Simulation summary

| crystal | space group | case | functional | result |
|---|---|---|---|---|
| SrAuSn2 | Cmcm | -1% uniaxial strain along [100] | SevenNet-0 (machine-learned potential) | energy relative to the unstrained cell 0.146 meV/atom; uniaxial stress, positive in tension -0.169 GPa |
| monoclinic RuTa<sub>5</sub> | C2/m | -1.5% biaxial strain in the (001) plane | MACE-MPA-0 (machine-learned potential) | energy relative to the unstrained cell 9.573 meV/atom; mean in-plane stress, positive in tension -6.018 GPa |
| Pb5SnS5Se | Pm | -1% uniaxial strain along [100] | MS-PBEl | energy relative to the unstrained cell 0.396 meV/atom; uniaxial stress, positive in tension -0.394 GPa |
| Zn3SnHg2S6 | P1 | -3.6% uniaxial strain along [100] | PET-OMAD-S (machine-learned potential) | energy relative to the unstrained cell 3.933 meV/atom; uniaxial stress, positive in tension -1.384 GPa |
| tetragonal Al<sub>2</sub>Co<sub>2</sub>CuHfIr<sub>2</sub> | P-4m2 | -3% biaxial strain in the (001) plane | PET-OMAD-S (machine-learned potential) | energy relative to the unstrained cell 10.29 meV/atom; mean in-plane stress, positive in tension -3.326 GPa |
| orthorhombic As<sub>3</sub>GaIn<sub>5</sub>Sb<sub>3</sub> | Pmm2 | +1.5% biaxial strain in the (100) plane | PBEsol | energy relative to the unstrained cell 4.053 meV/atom; mean in-plane stress, positive in tension 1.427 GPa |
| monoclinic CuRuSr<sub>2</sub>Zn<sub>6</sub> | C2/m | +3% biaxial strain in the (001) plane | PET-OMat-S (machine-learned potential) | energy relative to the unstrained cell 6.424 meV/atom; mean in-plane stress, positive in tension 1.562 GPa |
| tetragonal AsGa<sub>5</sub>Sb<sub>4</sub> | I-4 | +0.75% biaxial strain in the (110) plane | PBEsol | energy relative to the unstrained cell 0.782 meV/atom; mean in-plane stress, positive in tension 0.698 GPa |
| tetragonal Ca<sub>6</sub>O<sub>2</sub>SiSn | P4/mmm | -1.2% biaxial strain in the (110) plane | SOGGA11 | energy relative to the unstrained cell 2.861 meV/atom; mean in-plane stress, positive in tension -1.355 GPa |
| tetragonal AuMgPd<sub>2</sub> | P4<sub>2</sub>/mmc | +0.5% uniaxial strain along [110] | EAM (force field) | energy relative to the unstrained cell 0.088 meV/atom; uniaxial stress, positive in tension 0.343 GPa |
| trigonal HfS<sub>10</sub>Ti<sub>4</sub> | P-3m1 | +3% biaxial strain in the (0001) plane | rev-vdW-DF2 | energy relative to the unstrained cell 16.90 meV/atom; mean in-plane stress, positive in tension 4.512 GPa |
| rhombohedral Hg<sub>3</sub>MgS<sub>2</sub>Se<sub>2</sub> | R3m | -2% biaxial strain in the (0001) plane | MACE-MPA-0 (machine-learned potential) | energy relative to the unstrained cell 5.784 meV/atom; mean in-plane stress, positive in tension -1.671 GPa |